First-principles data

r2SCAN gives ScMn2Ga5 (P4/mmm) a ΔH_f of -0.34 eV per atom.
r2SCAN predicts that rutile tantalum(IV) oxide has a ΔH_f of -2.81 eV per atom.
r2SCAN+U+rVV10 predicts that Al2VO5 (Cmcm) has a ΔH_f of -3.00 eV per atom.
r2SCAN+rVV10 predicts that Zn3SeS2 (Cc) has a ΔH_f of -0.92 eV per atom.